Calculated properties

GaB5N4P2 (No. 38) was studied in r2SCAN+D3(BJ) (remark: doubtful: it includes the strain energy of another functional's geometry), where its formation energy per atom equals -0.34 eV atom⁻¹. SbAlP2 (Cm) was studied in PET-MAD-S 1.6 (machine-learned potential), where its formation energy per atom equals -0.17 eV atom⁻¹. Within r2SCAN+rVV10, Sr2TiZrO6 (No. 123) (remark: doubtful: it includes the strain energy of another functional's geometry) is found to have a formation energy per atom of -3.59 eV atom⁻¹. Within AM05, rock-salt zirconium monocarbide is found to have a formation energy per atom of -0.90 eV atom⁻¹. Experimentally, ZrC (Fm-3m) has a formation enthalpy of -197 kJ/mol (fcc metal sublattice, 298 K). ZrWTe4 (No. 10) was studied in optB88-vdW, where its formation energy per atom equals -0.33 eV atom⁻¹. Li2MgTl (No. 225) was studied in SCAN, where its formation energy per atom equals -0.34 eV atom⁻¹. Within DFT (PBEsol), Hf2Ta3O10 (C2/m) is found to have a formation energy per atom of -2.90 eV atom⁻¹. Within r2SCAN+D3(BJ), AlGa3P4 (No. 8) (remark: doubtful: it includes the strain energy of another functional's geometry) is found to have a formation energy per atom of -0.56 eV atom⁻¹. Within LAK, LiMgH2 (No. 123) is found to have a formation energy per atom of -0.02 eV atom⁻¹. Sn4Se5Te3 (No. 6) was studied in DFT-LDA (remark: doubtful: it includes the strain energy of another functional's geometry), where its formation energy per atom equals -0.16 eV atom⁻¹. Within DFT (r2SCAN), NbW (No. 156) is found to have a formation energy per atom of 0.38 eV atom⁻¹. In2Ag3Sn2 (No. 12) was studied in DFT-LDA, where its formation energy per atom equals 0.05 eV atom⁻¹.